1 ML H(fcc)/Ru(0001), surface Ru atom (bonded to 4 H and 9 Ru; 0.1 Å above the adsorbate-free surface's top heavy atom) beside intact adsorbed SO2, at a coverage of 0.99/nm²; r²SCAN on r²SCAN+rVV10 geometries (remark: a bond of the surface opens); Ru Bader charge (ground state): 0.18 e; final-state Bader charge of Ru, including the core-hole charge: -0.17 e
α-cristobalite SiO2(101) with 4.9 Si-CH3 per nm², Ru atom (in O4Ru; bonded to 4 O) of reacted RuO4 (turned into CH3O4Ru (with CH3 from the slab, on Si)), coverage 0.61 per nm²; r²SCAN on r²SCAN+rVV10 geometries (remark: other products may be lower); Ru Bader charge (ground state): 1.91 e
IrSi (Pnma), interstitial Ru; r²SCAN; Bader charge on Ru: -1.15 e; Ru magnetic moment: 0 μ_B; Ω_rel: 18.4 Å³; minimum Ru-Si distance: 2.25 Å; minimum Ru-Ir distance: 2.60 Å